Within r2SCAN+rVV10, a surface O atom (bonded to Hf, and to Hf of the adsorbate; accepting an H bond from O; level with the adsorbate-free surface's top heavy atom) beside the adsorbed product of the step O-Hf(NEtMe)3* + O3 → O-Hf(NEtMe)2(NMeCHMe-OOOH)* (earlier: Hf(NEtMe)4 binds at O-H and loses NEtMe as HNEtMe) on hydroxylated (-111) surface of monoclinic HfO$_{2}$ with 2.3 terminal and 2.3 bridging OH groups per nm² (coverage 0.76 per nm²) (remark: the product may have lower forms) is found to have a length of the O–Hf bond of 2.06 Å, a substrate–adsorbate bond distance d(O–Hf) of 1.90 Å and a H···acceptor distance of the hydrogen bond accepted from O of 1.93 Å.